Within PBE, Hf2Ta [Fd-3m] is found to have a volume of 21.1 Å³/atom.